DFT results

## Si₄Ge₃C (P4̄3m)
GGA-PBE results
remark: doubtful: it includes the strain energy of another functional's geometry
mixing enthalpy with respect to F4̄3m SiC and F4̄3m SiGe: 269.7 meV per atom

## Si₄GeC₃ (P4̄3m)
GGA-PBEsol results
mixing enthalpy with respect to F4̄3m SiC and F4̄3m SiGe: 396.2 meV per atom

## Si₈Ge₃C₅ (I4̄m2)
GGA-PBEsol results
remark: doubtful: the cell and its end members may not have kept one structure
mixing enthalpy with respect to F4̄3m SiC and F4̄3m SiGe: 428.4 meV per atom